DFT results

YNbO4 [I-4m2, No. 119], (100) plane strained biaxially by +1.2% / DFT (PBEsol) / unit-cell parameter c 11.07 Å / theoretical density 4.609 g/cc / mean nearest-neighbour distance 2.013 Å / shortest Y–neighbor distance in the first coordination shell 2.148 Å / longest Y bond length in the first coordination shell 2.162 Å / perpendicular strain ε_⊥ along the (100) normal -0.818 %; vs measured: unstrained YNbO4 (β-fergusonite, C2/c): density 5.57 g/cm³ (calculated from cell)
TeO2 [P2_12_12_1, No. 19] / SevenNet-l3i5 (machine-learned potential) / energy difference ΔE with respect to the P41212 phase 1.56 meV atom⁻¹
BaSrZr2O6 [Imm2], at 8 GPa / DFT (LDA) (remark: doubtful) / harmonic mean of the directional hole effective masses 2.485 mₑ
RuPb2TaO6 [Fm-3m, No. 225] / SevenNet-l3i5 (machine-learned potential) / B_0 177 GPa
HfSSe [P3m1, No. 156] / r²SCAN+D3(BJ)-ATM / lowest zone-center optical phonon frequency (negative if imaginary) 115.1 1/cm
NbW2Si6 [C222, No. 21], under uniaxial strain of +1% in the [100] direction / DFT (PBEsol) / lattice parameter a 4.717 Å / b 8.025 Å / unit-cell parameter c 6.521 Å / theoretical density 8.464 g/cc / mean nearest-neighbour distance 2.541 Å / shortest Si–neighbor distance in the first coordination shell 2.527 Å
YScN2 [P3m1, No. 156], +3% uniaxial deformation along [0001], cell otherwise fixed / DFT (PBE) / energy relative to the unstrained structure 12.76 meV atom⁻¹ / longitudinal stress in uniaxial tension (+) or compression (−) 10.64 GPa
VWO5 [I4mm, No. 107] / DFT (r2SCAN) / average volume per atom 16.6 Å³/atom
HfZrS4 [P-4m2] / r²SCAN+D3(BJ)+SOC / average volume per atom 20.3 Å³/atom
Co2AgPd [P2/m, No. 10], under uniaxial strain of +1% in the [001] direction / DFT (PBEsol) / calculated energy band gap 0.00 eV
YSbO4 [I41/amd] / HSE06@PBE / calculated energy band gap 4.28 eV
Ge2BiInS5 [P3m1] / rVV10 (remark: without LO-TO splitting) / ω_max(Γ) 274 1/cm
HgZnGa4S8 [C2, No. 5], 1.5 GPa / DFT (r2SCAN) / calculated minimum direct energy gap 2.160 eV
Sn3GeS2Se6 [P-3m1, No. 164], (0001) plane strained biaxially by +0.8% / DFT (LDA) / energy relative to the unstrained structure 0.983 meV atom⁻¹ / avg. in-plane stress (+ = tension) 0.837 GPa
MoWO5 [I4mm] / DFT (PBE) / average volume per atom 18.0 Å³/atom
VSn2S2Se4 [Cm, No. 8] / PBE+D3(BJ) / lattice parameter a 19.58 Å / b 3.641 Å / unit-cell parameter c 5.671 Å / theoretical density 5.490 g/cc / mean nearest-neighbour distance 2.549 Å / cell angle beta (conventional cell) 90.46 °